Computed values

With DFT-PBEsol, we obtain for Mg3La3Sc3CdIn2 [Imm2] a volume per atom of 25.7 Å3/atom.